We ran r2SCAN+rVV10 on ZrAsTe (P4/nmm, No. 129) (nonmagnetic calculation) and found that its formation energy is -1.00 eV/atom.